Computed values

## (111) SrF2, reaction Sr(C2H5)* + F* + C2H6(g) → Sr(C2H5)2* + HF(g) at a top Sr atom (originally bonded to 7 F), 1.29 nm² cell
r2SCAN+rVV10 results
remark: not checked against measurements
reaction energy of the ligand's uptake: 3.31 eV

## freestanding (001)-oriented monoclinic Hf0.5Zr0.5O2 (P21/c) thin film with a thickness of 6 cation layers, Hf and Zr in alternate planes, 2×1 cell, bare, doped with 1 Ca for Hf and 1 O vacancy per 53 Å² cell, dopants in the outermost cation layer at the face with the lower vacuum level before doping
r2SCAN+rVV10 results
remark: not checked against measurements; the k-mesh can miss a band edge
ionisation energy (face with the higher vacuum level before doping): 8.00 eV
ionisation energy (face with the lower vacuum level before doping): 6.57 eV
electron affinity (face with the higher vacuum level before doping): 3.83 eV
electron affinity (face with the lower vacuum level before doping): 2.40 eV
computed band gap (counting any surface states): 4.17 eV

## an O vacancy in amorphous In-Sb oxide (In:Sb = 5:1)
HISS results
remark: a learned potential made the glass; not checked against measurements; some of its traps are shallow in r2SCAN, and may ionise in a larger cell; leaves out sites that trap nothing; at some sites another trap is over 1 eV lower
standard deviation over sites of the transition level (+2/0): 0.41 eV
standard deviation over sites of the transition level (+2/0, after any downhill hop at each charge): 0.41 eV
standard deviation over sites of the transition level (+2/0, with both charges kept at one site): 0.28 eV

## β-Ga2O3 in C2/m, Bi on Ga's site, charge +1, spin 1/2, on the Ga site with 6 O at a mean 2.00 Å, about Cs symmetry, nucleus: O with 3 Ga at 1.89 to 2.13 Å and 1 Bi at 2.20 Å, 2.2 Å from the atom with the most spin
DD-PBE0 on HSE06 geometries results
isotropic ¹⁷O hyperfine coupling a: -46.4 MHz
axial ¹⁷O hyperfine coupling b (A∥ = a + 2b): -17.7 MHz
net spin on the atom (in its Voronoi cell): 0.101 electrons

## HZO in Pc, Al-on-Zr substitution paired with an Y-on-Hf substitution (Al_{Zr}–Y_{Hf}), polar orthorhombic phase, Hf and Zr in alternate (001) planes, charge -1, spin 1/2, about C1 symmetry, nucleus: O with 1 Al at 1.92 Å, 1 Zr at 2.40 Å and 1 Y at 2.43 Å, with the most spin
PBEsol on HSE06 geometries results
remark: this charge is never the stable one
isotropic ¹⁷O hyperfine coupling a: -26.9 MHz
axial ¹⁷O hyperfine coupling b (A∥ = a + 2b): -93.6 MHz
quadrupole coupling eQVzz/h of ¹⁷O: -9.49 MHz
net spin on the atom (in its Voronoi cell): 0.626 electrons

## a-TiO2, reaction Ti-O + H2S → Ti-SH + H-O of one molecule with one Ti-O bond, at one 1.88 Å bond picked for a low transition state, with the attacked Ti bonded to 6 O, and the leaving O to 3 Ti at angles of 94° and 131° to the bond
PBE0-D3(BJ) on r2SCAN+rVV10 geometries results
remark: a learned potential made the glass
computed gap of the cell at Γ (before the molecule comes): 4.97 eV
computed gap of the cell at Γ (with the molecule beside it, before it reacts): 4.34 eV

## elementary step SiFI3* → SiI3* + F* on Si-terminated MoSi2(10-11) (hexagonal phase)
harmonic transition-state theory on r2SCAN+rVV10//rev-vdW-DF2 results
remark: the same calculation in rev-vdW-DF2 missed its lab check on barriers; the surface itself rearranges; an adsorbate has partly split
log10 of the backward rate constant in s⁻¹ (300 °C, per site at unit coverages): -6.3

## Ti on Cu sites at the coincidence-matched interface of TiN(001) with Al-terminated θ-CuAl2(001), substituting for Cu 2.2 Å from the interface plane, one solute atom per 0.72 nm², matched at 1:4 surface cells, rotated by 0°, TiN strained by 0.3% and 0.3%
r2SCAN results
remark: not checked against measurements; an idealized interface, with no sites tried inside the TiN
segregation energy from a substitutional site in bulk CuAl2 (negative if bound): -0.44 eV

## the reaction SiF3CH3* → SiF2CH3* + F* on Si-terminated ZrSi2(021) (axes c < a < b)
r2SCAN+rVV10//rev-vdW-DF2 results
remark: not checked against measurements
reaction energy (each species adsorbed separately): -0.80 eV

## one H atom on free-standing monolayer h-BN with a single B vacancy whose 3 rim atoms are replaced by O, at the transition state for passing through
r2SCAN+rVV10 results
distance from the sheet's mid-plane: 1.15 Å
Bader charge of H: 0.40 e
magnetic moment in the PAW sphere of H: 0.07 μB
shortest distance from the guest H to the sheet's O: 1.06 Å
largest displacement of an atom of the sheet: 0.39 Å
deformation energy of the sheet: 0.69 eV

## zinc-blende InP in F-43m, interstitial Na, charge +1, no free-carrier scattering, 1e20 defects/cm³, 300 K, relaxation-time approximation
r2SCAN + T-matrix and Boltzmann transport results
remark: this method missed its lab check on dopants that give free carriers; the defect's scattering is probably a little low
phonon frequency (below which 50% of the heat is carried): 1.3 THz
phonon mean free path (below which 50% of the heat is carried): 640 nm

## hydroxylated monoclinic HfO2(-111) surface bearing 2.3 terminal OH, 2.3 bridging OH and 2.3 H2O per nm², reaction O-H* + WF6 → O-WF5* + HF (first ligand exchange), 1.31 nm² cell
HSE06-D3(BJ)//r2SCAN+rVV10 results
remark: not checked against measurements; includes a rearrangement of the surface
adsorption energy before reaction (negative if bound): -2.61 eV

## elementary step CH2OH* → CH2* + OH* over Al/Cu-terminated η2-CuAl(001) with lattice axes ordered b < c < a
optB88-vdW//rev-vdW-DF2 results
remark: the same calculation in rev-vdW-DF2 missed its lab check
activation barrier from the adsorbed reactant: 0.60 eV

## 4H-silicon carbide, Al-on-Si substitution paired with interstitial F (Al_{Si}–F_{i}), 4H polytype, charge -1, spin 1/2, on the hexagonal site of Si, about C1 symmetry, nucleus: C with 3 Si at 1.83 to 1.90 Å, with the most spin
r2SCAN on HSE06 geometries results
remark: this charge is never the stable one
net spin on the atom (in its Voronoi cell): 0.606 electrons

## Ge(111):H (1 H per top Ge), etch step (*Ge)Si(OH)3 + HCl(g) → *GeH + SiCl(OH)3(g) (HCl breaking the last Si-Ge back bond), 1.25 nm² cell
HSE06-D3(BJ)//r2SCAN+rVV10 results
remark: its k-points omit Γ, so the gap may be too wide
computed gap of the thin slab with its surface states (before the step): 1.82 eV
highest occupied level of the slab (before the step, relative to vacuum): -4.78 eV
lowest unoccupied level of the slab (before the step, relative to vacuum): -2.96 eV
computed gap of the thin slab with its surface states (at the transition state): 1.83 eV
computed gap of the thin slab with its surface states (after the step, with any gaseous product gone): 1.82 eV
highest occupied level of the slab (after the step, with any gaseous product gone, relative to vacuum): -4.87 eV

## bare tetragonal SrTiO3(001), SrO-ended, ordered monolayer of the alcohol C4H10O (R-OH → RO* + H*, R = butyl, H* on a surface anion), 4.95 molecules per nm², 3 per cell
r2SCAN+rVV10 on rev-vdW-DF2 geometries results
remark: this kind of calculation missed its lab check; such changes were mostly too negative
change in work function on coating (the step in the vacuum level, with no band bending): 2.06 eV

## V_Ge near the SiO2/Si0.5Ge0.5(001) interface with Si0.5Ge0.5 coherently strained to Si, 6.4 Å into the Si0.5Ge0.5 from interface 1, at a site bonded to 2 Ge + 2 Si
HSE06 results
remark: one site in one model; one charge is only metastable; a nearby site is lower; a lower state of another sort isn't counted; this method missed its lab check
vertical level above valence band of Si0.5Ge0.5 (charge +1 to 0): -0.15 eV
relaxation energy after the vertical transition (charge +1 to 0): 0.22 eV
mass-weighted displacement ΔQ between the charge states (+1/0): 8.5 amu^½ Å

## pristine rhodium (111) substrate, surface Rh atom (bonded to 9 Rh, and to Ti and Br of the adsorbate; level with the adsorbate-free surface's top heavy atom; one of 4 alike) beside intact adsorbed TiBr4, coverage 1.01 per nm²
r2SCAN on r2SCAN+rVV10 geometries results
remark: partly dissociated, with a bond stretched by over 18%
Bader charge of Rh (ground state): -0.20 e
Bader charge of Rh (with the core hole, counting its charge): -0.27 e
range of the initial-state Rh 3d5/2 shifts over the like atoms (highest less lowest): 0.15 eV

## an O vacancy near the interface of amorphous HfO2 on amorphous Al2O3, 5.0 Å into the amorphous Al2O3 from interface 1, at a site bonded to 3 Al
TASK results
remark: one site in one model; shallow levels aren't counted; includes a wider rearrangement of the stack; a lower state of another sort isn't counted; a lower structure may be missing
stable charge with the Fermi level at the VBM of amorphous HfO2: 2 e
stable charge with the Fermi level at the CBM of amorphous HfO2: 0.00 e

## In-Ga-O in the amorphous phase (In:Ga at. ratio 3:1), O atom (bonded to 4 In at 2.09 to 2.25 Å) (the lower in coupling of 2 such), defect-free, quenched sample 8
LAK on r2SCAN geometries results
remark: such values missed their lab check; a learned potential made the glass
quadrupole coupling C_Q of ¹⁷O: -1.57 MHz

## the reaction CH3CH(CH2)CH3* → CH3C(CH2)CH3* + H* on Al-terminated Al3Ta(110) precovered with 17.2 Al per nm², 1.4 nm² cell
r2SCAN+rVV10//rev-vdW-DF2 results
remark: the same calculation in rev-vdW-DF2 missed its lab check on clean surfaces' barriers
reverse activation barrier from the separately adsorbed products: 0.76 eV

## gas-phase dissociative electron attachment e⁻ + AlMe2(CH2SiMe3) → AlMe(CH2SiMe3) + CH3⁻
CCSD(T)//ωB97X-D3(BJ) results
remark: not checked against measurements
thermochemical threshold energy at 0 K: 3.48 eV

## reaction Al(MeCp)Cl* → Al(MeCp)* + Cl* on Al-terminated D023-ZrAl3(110)
optB88-vdW//rev-vdW-DF2 results
remark: this method puts whole depositions too far uphill
reaction energy (each species adsorbed separately): -0.01 eV

## IGZO in P2/m, Al-on-Zn substitution paired with a vacant Ga site (Al_{Zn}–Va_{Ga}), with its cations ordered, net spin 1 μB at charge -1 and 0 μB at charge -2
HSE06 + one-dimensional multiphonon theory results
remark: one charge is never the lowest (negative U); the same atoms are lower as another defect; the carrier changes its orbital on the way; such values missed their lab check badly, and real capture can be far faster
direct multiphonon capture cross-section at 300 K (electron capture at charge -1): 9.1e-18 cm²
direct multiphonon capture cross-section at 150 K (electron capture at charge -1): 2.6e-18 cm²
direct multiphonon capture cross-section at 450 K (electron capture at charge -1): 1.5e-17 cm²
direct multiphonon capture coefficient at 300 K (electron capture at charge -1): 2.1e-10 cm³/s
activation energy of the capture cross-section near 300 K (electron capture at charge -1): 0.04 eV